Simulation summary

compound, symmetry, theory, result
lanthanum pyrosilicate (La2Si2O7), #12, r2SCAN, theoretical dE_g^dir/d ln V -3.74 eV; B 113 GPa
WMnFe, Imma, r2SCAN, EFG Vzz (Fe) -2.82 ×10²¹ V/m²; η of the EFG at Fe 0.26
K2TlAgCl5, #123, r²SCAN+rVV10, N(EF) with SOC 0.23 per eV per atom
Ag6CdF12, #148, r2SCAN, plasma frequency 0.57 eV; rms Fermi velocity ⟨v_F²⟩^(1/2) 0.72 ×10⁵ m/s; ρλ 115 ×10⁻¹⁶ Ω m²; minimum plasma frequency 0.47 eV; ħω_p (max) 0.62 eV; ρ0λ along the best axis 102 ×10⁻¹⁶ Ω m²
SrMg2VF8, Cmmm, r²SCAN+U, 3d orbital population per V atom (occupied states) 3.4; normalized first moment of the occupied V 3d projected density of states about the VBM -0.75 eV; 2p orbital population per F atom (occupied states) 5.8; normalized first moment of the occupied F 2p projected density of states about the VBM -5.99 eV
La4NiGa12, #229, r2SCAN, optical reflectivity R at 450 nm 67 %; optical reflectivity R at 550 nm 70 %; optical reflectivity R at 633 nm 68 %; optical reflectivity R at 650 nm 68 %
C3H14AgClN6OS3, #2, r²SCAN+rVV10 shifted to the HSE06 gap, refractive index n for 589 nm light polarised at 42° to the c axis 1.80; refractive index n for 589 nm light polarised at 48° to the c axis 1.87; index of refraction at 36° to the b-axis for a wavelength of 589 nm 1.94
Ba4As3, #220, r²SCAN+rVV10, total magnetic moment per atom 0.0 μB per atom
Y2Rh2Ga, #15, r2SCAN, theoretical energy gap 0.0 eV
CuSnSeF, #129, r2SCAN, EFG Vzz (Cu) -0.74 ×10²¹ V/m²; η of the EFG at Cu 0.00; Cu NQCC (absolute value) 3.95 MHz; frequency of the uppermost Cu NQR line 1.98 MHz; EFG Vzz (Sn) 4.07 ×10²¹ V/m²; η of the EFG at Sn 0.00
LaIrZn, #62, r2SCAN, second-order elastic constant C44 37.9 GPa; second-order elastic constant C55 27.5 GPa; second-order elastic constant C66 26.6 GPa
Fe3Ni12Pd, #123, r2SCAN, saturation magnetisation μ_0M_s 1.20 T; degree of spin polarisation at the Fermi energy -57 %
K3NaZn2F8, P-3m1, HSE06, theoretical energy gap 7.1 eV
CrPaGe2O8, #119, r²SCAN+U, electron mass m* in the basal (ab) plane 2.5 m_0
RbHoS2, #166, r²SCAN+rVV10, formation enthalpy -2.2 eV per atom
La3SiN3Se2, #148, HSE06, theoretical min. direct gap 3.13 eV; theoretical band gap in the presence of spin-orbit coupling 3.10 eV